- Fr3FeF6 [Fm-3m]: r2SCAN+U magnetic moment 0.00 Bohr magnetons per atom
- Tl2CuI3 [Pnnm]: r2SCAN+rVV10 EFG tensor eigenvalue Vzz for Tl 2.76 ×10²¹ V/m², asymmetry parameter of the electric field gradient at Tl 0.75, EFG tensor eigenvalue Vzz for Cu -1.98 ×10²¹ V/m², asymmetry parameter of the electric field gradient at Cu 0.45, Cu NQCC (absolute value) 10.5 MHz, highest NQR transition frequency for Cu 5.45 MHz